{"formula": "Σ27 (552)[1-10] symmetric tilt grain boundary in fcc Al", "xc": "PBEsol", "remark": "the same calculation in r2SCAN missed its lab check", "grain boundary energy [J/m²]": 0.553}
{"formula": "(11-23) TB in WC (WC type)", "xc": "RPBE", "remark": "not checked against measurements", "grain boundary energy [J/m²]": 3.737}
{"formula": "Σ53 (6-41)[11-2] symmetric tilt grain boundary in rock-salt TiN", "xc": "RPBE", "remark": "not checked against measurements", "grain boundary energy [J/m²]": 2.038}
{"formula": "asymmetric 29° grain boundary (3 -1 0)/(-1 1 0) in δ-Ni2Si", "xc": "PBEsol", "remark": "not checked against measurements; may depend on the cell's size", "grain boundary energy [J/m²]": 1.02}
{"formula": "Σ35 (513)[11-2] symmetric tilt grain boundary in fluorite CoSi2", "xc": "PBEsol", "remark": "not checked against measurements; may include another fault beside the boundary; a lower structure may exist", "grain boundary energy [J/m²]": 1.168}
{"formula": "Ag (FCC) Sigma 13 (320) STGB with tilt axis [001]", "xc": "PBEsol", "remark": "the same calculation in r2SCAN missed its lab check", "grain boundary energy [J/m²]": 0.585}
{"formula": "the (101) twin boundary in C54 TiSi2", "case": "with a the shortest axis and c the longest", "xc": "RPBE", "remark": "not checked against measurements", "grain boundary energy [J/m²]": 0.289}
{"formula": "Σ = 3 (33-2)_1/(-1 -1 14)_2 asymmetrical [1-10] tilt boundary in b.c.c. molybdenum", "xc": "r2SCAN", "remark": "this method missed its lab check", "grain boundary energy [J/m²]": 1.291, "excess volume per area [Å]": 0.14}
{"formula": "the Σ3 (7 7 -11)/(-5 -5 13)[1-10] asymmetric tilt grain boundary in fcc Cu", "xc": "RPBE", "remark": "the same calculation in r2SCAN missed its lab check; a lower structure may exist", "grain boundary energy [J/m²]": 0.529}
{"formula": "Σ83 [11-2](735) symmetric tilt GB in FCC Rh", "xc": "PBEsol", "remark": "the same calculation in r2SCAN missed its lab check", "grain boundary energy [J/m²]": 1.573}
{"formula": "the Σ21 (541)[-111] symmetric tilt grain boundary in diamond-cubic Si", "xc": "HSE06", "remark": "not checked against measurements; may depend on the cell's size", "grain boundary energy [J/m²]": 0.575}
{"formula": "asymmetric 90-degree grain boundary with boundary planes (-7 -4 5) and (1 -2 1) in theta-phase CuAl2", "xc": "r2SCAN", "remark": "not checked against measurements", "grain boundary energy [J/m²]": 0.44}
{"formula": "Σ3 [1-10] asymmetric tilt grain boundary with boundary planes (22-1) and (001) in bcc Ta", "xc": "RPBE", "remark": "the same calculation in r2SCAN missed its lab check", "grain boundary energy [J/m²]": 0.848}
{"formula": "Σ3 (110) twist grain boundary in rock-salt ZrN", "xc": "r2SCAN", "remark": "not checked against measurements", "grain boundary energy [J/m²]": 2.279, "excess volume per area [Å]": 0.91}
{"formula": "Σ13 (320)[001] symmetric tilt grain boundary in fluorite NiSi2", "xc": "r2SCAN", "remark": "not checked against measurements", "grain boundary energy [J/m²]": 0.961, "excess volume per area [Å]": 0.32}
{"formula": "Σ5 (210)[001] symmetric tilt grain boundary in rutile SnO2", "xc": "r2SCAN", "remark": "not checked against measurements; may depend on the cell's size", "grain boundary energy [J/m²]": 1.432, "excess volume per area [Å]": 0.12}
{"formula": "Σ = 3 (441)/(225)[1-10] asymmetrical tilt boundary in CsCl-type NiAl", "xc": "RPBE", "remark": "not checked against measurements; a lower structure may exist", "grain boundary energy [J/m²]": 0.688}
{"formula": "the (338)[1-10] symmetric tilt grain boundary in C11b WSi2", "xc": "PBEsol", "remark": "not checked against measurements; a lower structure may exist", "grain boundary energy [J/m²]": 2.304}
{"formula": "Σ73 (11 5 0)[001] symmetric tilt grain boundary in bcc W", "xc": "RPBE", "remark": "the same calculation in r2SCAN missed its lab check", "grain boundary energy [J/m²]": 2.715}
{"formula": "the (102) twin boundary in monoclinic ZrO2", "xc": "HSE06", "remark": "not checked against measurements", "grain boundary energy [J/m²]": 0.986}
{"formula": "(10-13)[1-210] symmetric tilt grain boundary of hcp Ru", "xc": "r2SCAN", "remark": "this method missed its lab check", "grain boundary energy [J/m²]": 0.772, "excess volume per area [Å]": 0.11}
{"formula": "Σ31 (651)[-111] symmetric tilt grain boundary in fcc Ir", "xc": "r2SCAN", "remark": "this method missed its lab check", "grain boundary energy [J/m²]": 1.796, "excess volume per area [Å]": 0.33}
{"formula": "(21-33)-twin boundary in A3-structured Os", "xc": "RPBE", "remark": "the same calculation in r2SCAN missed its lab check", "grain boundary energy [J/m²]": 2.206}
{"formula": "(-113) twin boundary in monoclinic HfO2", "xc": "HSE06", "remark": "not checked against measurements; may depend on the cell's size", "grain boundary energy [J/m²]": 1.357}
{"formula": "the (22-45) twin boundary in WC-type TaN", "xc": "PBEsol", "remark": "not checked against measurements; a lower structure may exist", "grain boundary energy [J/m²]": 3.430}
{"formula": "C11b-MoSi2 (214) twin", "xc": "r2SCAN", "remark": "not checked against measurements", "grain boundary energy [J/m²]": 2.157, "excess volume per area [Å]": 0.28}
{"formula": "Σ13 (31-40)[0001] symmetric tilt grain boundary in hcp Zr", "xc": "RPBE", "remark": "the same calculation in r2SCAN missed its lab check; may depend on the cell's size; the boundary is a wide layer", "grain boundary energy [J/m²]": 0.493}
{"formula": "the Σ43 (335)[1-10] symmetric tilt grain boundary in fcc Au", "xc": "RPBE", "remark": "the same calculation in r2SCAN missed its lab check; a lower structure may exist", "grain boundary energy [J/m²]": 0.244}
{"formula": "the Σ17 (334)[1-10] symmetric tilt grain boundary in bcc Fe", "xc": "PBEsol", "remark": "the same calculation in r2SCAN missed its lab check; the boundary has opposed moments", "grain boundary energy [J/m²]": 1.828}
{"formula": "the (30-32) twin boundary in WC-type MoP", "xc": "PBEsol", "remark": "not checked against measurements", "grain boundary energy [J/m²]": 1.715}
{"formula": "β-Ga2O3 (-301) twin boundary", "xc": "r2SCAN", "remark": "not checked against measurements", "grain boundary energy [J/m²]": 1.076, "excess volume per area [Å]": 0.41}
{"formula": "Σ35 (513)[11-2] symmetric tilt grain boundary in CsCl-type RuAl", "xc": "r2SCAN", "remark": "not checked against measurements", "grain boundary energy [J/m²]": 1.788, "excess volume per area [Å]": 0.37}